DFT results

According to DFT-r2SCAN, a (101̄)-oriented Ba₂Yb(BO₃)₂Cl surface (space group P2₁/m, #11) (Ba (out of BaO) termination above O, O (out of BaO) and B) has an energy of the lowest unoccupied surface state below the CBM of 0.44 eV and a scalar surface stress ½ Tr f (positive if tensile) of 0.5 N/m.
At the r2SCAN+rVV10 level, a (101̄1)-oriented Ho₅Sb₃ surface (space group P6₃/mcm, #193) (half a plane of Ho termination above Sb) shows a surface energy σ of 1.27 J/m².